compound  space group  system  theory  remark  result
WSi₂(s) formation via WO₂Cl₂(g) + 12 SiHCl₃(g) → WSi₂(s) + 8 SiCl₄(g) + 2 SiCl₃OH(g) + 5 H₂(g)  -  -  RPBE//rev-vdW-DF2  this method missed its lab check, putting depositions too far uphill  reaction energy without zero-point or thermal corrections -1.90 eV; Gibbs free energy change at 200 °C for gaseous reactants and products each at 1 bar -2.01 eV; Gibbs free energy change at 300 °C for gaseous reactants and products each at 1 bar -2.03 eV; Gibbs free energy change at 400 °C for gaseous reactants and products each at 1 bar -2.06 eV
Ru-substituted CoSi₂(111) (Si-terminated, one Si → Ru, site depth 6.1 Å)  -  -  rev-vdW-DF2  -  height of Ru relative to the top atomic plane of the clean surface -6.07 angstrom; off-site displacement of Ru 0.03 angstrom; distance between Ru and the closest Co atom 2.32 angstrom; distance between Ru and the closest Si atom 2.67 angstrom; net charge on ruthenium (Bader partitioning) -0.12 e; largest atomic displacement in the host lattice 0.08 angstrom
C₂H₆ adsorbed on the clean anatase TiO₂(101) surface  -  coverage 0.86 per nm², intact  ωB97M-V//r²SCAN+rVV10  -  binding energy to the surface (negative if bound) -0.36 eV
adsorption complex of cyclo[CH₂CH₂CH₂CHCH] on the (011) plane of MnP-type RhSi terminated by Si atoms (b the shortest axis, c the longest)  -  -  r²SCAN+rVV10//rev-vdW-DF2  the same calculation in rev-vdW-DF2 missed its lab check  ΔE_ads (negative for stable adsorption) -1.22 eV; E_form using CH₄ gas and H₂ gas as references 4.20 eV
non-crystalline SiO₂ carrying 4.1 Si-CH₃ terminations per nm² of surface  -  C atom (in C7H6O; bonded to H, O and C, and to C of the surface) of reacted benzaldehyde (turned into C8H9O (with CH3 from the slab, on Si)), coverage 0.69 per nm²  PBEsol ΔSCF on r²SCAN+rVV10 geometries  not checked against measurements; one small patch, and a learned potential made the glass; other products may be lower  core-level C 1s binding-energy shift (relative to C bonded to H, O and C in gaseous benzaldehyde) -1.84 eV
Al₃Ti  I4/mmm, tetragonal  magnesium at the titanium position (MgTi), D022 structure  RPBE + defect scattering theory  not checked against measurements  orientationally averaged specific residual resistivity (dilute limit) 37.3 μΩ cm per at.%
cubic ZnSe  -  interstitial phosphorus (Pᵢ)  DD-RSH-CAM  a lower state may be missing; a further charge may be stable; this method missed its lab check  highest stable defect charge state 3 e; q_min (lowest stable charge state) -1 e
adsorbate-free AlAs(110)  -  reaction Bi (adatom) + As (top layer) → Bi (top layer) + As (adatom) (an adatom's exchange into the top layer), 1.36 nm² cell  r²SCAN+rVV10  not checked against measurements  ΔrE 0.97 eV
amorphous Al2O3 with 7.2 OH per nm²  -  WF6 adsorbed on a full inhibitor layer of bis(dimethylamino)dimethylsilane (bound by SiMe2(NMe2)2 + H* → SiC4H12N* + C2H7N; 1.8 per nm²), less one molecule per cell,, 1.11 nm² cell  r²SCAN+rVV10  one patch of a glass that a learned potential made; the slab has a lower form  minimum interatomic distance between F of the adsorbed molecule and H of the substrate surface 1.91 angstrom; minimum interatomic distance between W of the adsorbed molecule and O of the substrate surface 2.11 angstrom; Δz of the precursor's W from the undisturbed layer's top heavy atom, positive above it -0.2 angstrom; adsorbate net charge from Bader analysis -0.24 e
BH₃ on Ir(111) with one fcc-hollow O per four surface Ir atoms in a (2×2) arrangement  -  coverage 0.98 per nm², reacted: split into B (on Ir and O), 2 × H (on Ir) and OH (with O from the surface, unbound), 3 B-H bonds opened  RPBE  not checked against measurements; counts from the monomer, though the vapour can be largely dimers; other products may be lower  E_ads for reactive adsorption from the gas phase (negative if exothermic) -4.05 eV
O vacancy in amorphous Ga–Zn–O with a cation ratio Ga:Zn of 1:1  -  162-atom sample no. 8, Fermi level at the conduction band minimum, against ½O2  r2SCAN  a learned potential made the glass; not checked against measurements  E_form,min + E_mig (long-range), charge +2 4.63 eV
O vacancy near the SiO₂/Si(001) interface (model 2)  -  0.2 Å into the amorphous SiO2 from interface 1, at a site bonded to 2 Si  HSE06  one site in one model; one charge is only metastable; not converged with the cell's size; this method missed its lab check; includes rebonding  ΔQ between the relaxed geometries of charge states +2 and 0 15.0 amu^½ Å
amorphous In-Ga-Zn oxide (In:Ga:Zn = 4:1:1)  -  In atom (bonded to 6 O at 2.05 to 2.63 Å), defect-free, quenched sample 2  r2SCAN  such values missed their lab check, which had only other elements; a learned potential made the glass  QCC C_Q for In-115 367 MHz; EFG asymmetry parameter η 0.48
N on O's site in amorphous Ga2O3  -  at an O site originally bonded to Ga at 1.82 Å, Ga at 1.84 Å, Ga at 1.89 Å, Fermi level at the conduction band minimum, against ½N2 and ½O2  r2SCAN  a learned potential made the glass; not checked against measurements, and a related check on crystals missed; one site in one model  energy of formation for charge state +1 5.50 eV; energy of formation for charge state -1 3.52 eV
aqueous conversion of [RuF3(OH)(H2O)2] (octahedral, triplet) to [RuF3(OH)(H2O)2] (octahedral, singlet)  -  -  ωB97M-V/SMD//B3LYP-D4 with no outer waters  not checked against measurements  standard Gibbs energy difference (products − reactants) at 25 °C 68.2 kJ/mol
the gas-phase reaction PH2(OMe) → PH3 + HCHO  -  -  transition-state theory on ωB97M(2)//PBE0-D3(BJ)  not checked against measurements  log10 of the high-pressure-limit unimolecular rate constant k∞ in s⁻¹ at 200 °C -22.5; log10 of the high-pressure-limit unimolecular rate constant k∞ in s⁻¹ at 300 °C -16.3; log10 of the high-pressure-limit unimolecular rate constant k∞ in s⁻¹ at 400 °C -11.9
diffusion of the Si vacancy along the coincidence interface of Si-terminated CoSi2(111) with bcc Ta(110)  -  matched at 5:8 surface cells, rotated by 24.7°, Ta strained by 0.5% and -1.5%  PBEsol  the same calculation in r2SCAN missed its lab check; an idealized interface  migration barrier Em, [1̄01] direction 2.04 eV; migration barrier Em, [12̄1] direction 2.04 eV; lowest-direction migration energy relative to bulk 0.31 eV; migration barrier in the easiest direction minus the bulk's, plus the segregation energy -1.28 eV
Ru(0001), with a full layer of H in fcc hollows  -  C atom (in C9H24NO3Si, which has no bond to the surface; bonded to 2 H, O and C; 3.9 Å above the adsorbate-free surface's top heavy atom) of reacted (3-aminopropyl)triethoxysilane (turned into C9H24NO3Si (with H from the slab, with no bond to the surface)), coverage 0.63 per nm²  r²SCAN on r²SCAN+rVV10 geometries  other products may be lower; the hole is probably overscreened in this small cell  final-state partial charge on C from Bader analysis, including the charge of the core hole -0.59 e; extra electrons in the adsorbate's Bader volumes with the core hole relative to the ground state (overestimate of charge transfer) 0.21
beta-Si₃N₄  -  interstitial boron (Bᵢ), charge +1, no free-carrier scattering, 1e20 defects/cm³, averaged over directions  HSE06 (partly with r²SCAN force constants) + T-matrix and Boltzmann transport  the same calculation in r2SCAN missed its lab check on dopants that give free carriers; the defect's scattering is probably a little low; this method makes the pure crystal's conductivity far too high  defect contribution to the thermal resistivity at 300 K 4.3 m K/kW
P21/m AuAl(010) with 15.0 O atoms per nm², deposited at random and annealed  -  mean of 2 samples, 160 Å² surface cell, cell with β = 92°  PBEsol + spin-orbit coupling + Boltzmann transport  the same calculation in r2SCAN missed its lab check on pure metals; a wider cell would probably scatter more  diffuse scattering fraction 1 - p (0 for specular scattering) 0.680; surface-scattering contribution to the resistivity–thickness product per surface, thick-film limit, averaged over current directions 14.24 μΩ cm nm; resistivity increase due to surface scattering times film thickness, per surface, for thick films carrying current along [100] 18.64 μΩ cm nm; added resistivity times thickness per surface of a thick film (current perpendicular to [100]) 9.85 μΩ cm nm
the gas-phase reaction Ru(EtCp)(dmpd) + Si(OH)(NH2)3 → Ru(OSi(NH2)3)(dmpd) + EtCpH  -  second reactant: a molecular model of a silanol on nitride; surface modeled: silicon nitride; EtCpH: 1-ethylcyclopentadiene, dmpd: 2,4-dimethylpentadienyl  r²SCAN-D4//ωB97X-D3(BJ)  not checked against measurements; the saddle lies below the separated products; another of the model's groups binds in the highest saddle, which may lie too low; part of the path wasn't followed, so the barrier may be higher  activation enthalpy at 298 K relative to the separated reactants on the singlet surface 99.6 kJ/mol
TiO₂:In,Sb (rutile, 1 In_Ti + 1 Sb_Ti in 8 f.u.)  -  lowest arrangement found, stress-free, space group Cm, the ideal rutile cell's axes a ≤ b  r²SCAN+rVV10  not checked against measurements; undoped rutile TiO2 comes out much too soft; includes local shifts around the defects  mean polar off-centring of titanium along the a axis 0.042 angstrom; site-averaged Ti polar displacement δb 0.042 angstrom; average polar shift of Ti in the c direction 0.054 angstrom
sublimation 1/2 Rh2(C3H3N2)2(CO)4(s) → RhC5H3N2O2(g) (C3H3N2 has SMILES c1cn[n-]c1)  -  molecular crystal, space group Pnma, 4 formula units per primitive cell  r²SCAN+rVV10//rev-vdW-DF2  the same calculation in rev-vdW-DF2 missed its lab check on differences between like compounds  sublimation energy excluding zero-point and thermal contributions 185.8 kJ/mol; sublimation enthalpy at 298 K, estimated as the static lattice energy magnitude minus 2RT 180.8 kJ/mol
fivefold-coordinated site on ScF₃(100)  -  reaction ScI3* → Sc vacancy + ScI3(g) at a top Sc atom (originally bonded to 5 F), 1.62 nm² cell  HSE06-D3(BJ)//r²SCAN+rVV10  not checked against measurements; a state may be metastable; the vacancy's form may be peculiar to r2SCAN+rVV10  ΔE_des of the etch product 5.14 eV
a-InGaZnO₄ cooled at a rate of 270 × 10¹² K/s  -  O atom (neighbours Ga at 1.88 Å (which has 4 O), Zn at 1.98 Å (4 O), In at 2.11 Å (5 O)), defect-free, quenched sample 7  HSE06 ΔSCF on r²SCAN geometries  not checked against measurements; a learned potential made the glass  O 1s core-level shift (CLS) from the mean O binding energy in the pristine film -0.06 eV
a 5-layer stack of BN in Ab Bc Ab Bc Ca stacking  -  sites lettered from the bottom, anions in capitals  rev-vdW-DF2  not checked against measurements  difference in mean electrostatic potential at the atomic sites (layer 2 minus layer 1, counted from the bottom) 157.0 mV; difference in mean electrostatic potential at the atomic sites (layer 3 minus layer 2, counted from the bottom) -128.9 mV; difference in mean electrostatic potential at the atomic sites (layer 4 minus layer 3, counted from the bottom) 134.9 mV; difference in mean electrostatic potential at the atomic sites (layer 5 minus layer 4, counted from the bottom) 108.1 mV
3-cation-layer free-standing (0001) slab of hexagonal wurtzite GaN (P63mc)  -  2×2 cell, with 3 × (OH⁻ added on the positive face and H⁺ added on the negative face) per 35 Å² cell  r²SCAN+rVV10  not checked against measurements  ⟨M–N⟩ bond length of 4-coordinated N at the positive polar (P⁺) termination 1.95 angstrom; average Bader charge of N_4c on the P+ surface -1.60 e; mean M–(μ_1-OH) distance on the P+ side 1.84 angstrom; mean atoms-in-molecules (AIM) charge of OH linked to 1 cation on the positively poled face -0.66 e; mean distance from OH to its 2 neighboring cations at the surface with positive polarization charge 2.01 angstrom; mean atoms-in-molecules (AIM) charge of OH shared by 2 cations on the positively poled face -0.63 e
SiH3(NiPr2) adsorbed on Si(100)-(2×1), with one OH and one H on each dimer, and every OH on the same side of the row  -  coverage 0.85 per nm², intact  r²SCAN+rVV10  -  net QTAIM charge of the adsorbate 0.06 e; VL shift upon adsorption -0.36 eV
cubic diamond (C)  -  vacancy-nitrogen pair (VC–NC), in its lowest form at each charge  HSE06  -  algebraically smallest eigenvalue of Pij, the elastic dipole tensor, in the 0 charge state (positive if the crystal expands) -8.0 eV; P2 (q = 0), elastic dipole tensor eigenvalue with P1 ≤ P2 ≤ P3 (positive for expansion) 0.1 eV; highest principal component of the elastic dipole tensor, P_max (charge state 0, positive for expansion of the host) 8.9 eV
Ta  Im3̄m, cubic  free-standing 0.7 nm thick (110) film, 3 atomic layers, with 6.5 Cl atoms/nm² adsorbed in an ordered layer on the top face  RPBE on rescaled r²SCAN geometries  -  Fermi-level DOS normalized per conductor atom 1.23 states/(eV atom)
amorphous phase of In-Ga-Zn-O with 1:1:4 cation stoichiometry  -  In atom (bonded to 5 O and 1 H; to 5 O without the defect; 2.04 Å from the defect) at interstitial H (charge -1; as H on metal; nearest metals Zn at 1.7 Å, In at 2.0 Å, Zn at 2.4 Å, Zn at 3.1 Å and Ga at 3.3 Å)  HSE06 on r²SCAN geometries  such values missed their lab check, which had only other elements; a learned potential made the glass; usually not the lowest form at this charge; the sign means little, as η is near 1  QCC C_Q for In-115 137 MHz
ordered In₀.₁₂₅Al₀.₈₇₅N  Cm, monoclinic  iron at the aluminum position (FeAl), an ordered alloy, on the 2a site with 4 N neighbours at a mean 1.91 Å  DD-RSH-CAM  this method missed its lab check on levels  photoluminescence linewidth at 300 K for recombination of a valence-band hole with the defect in charge state -1 0.62 eV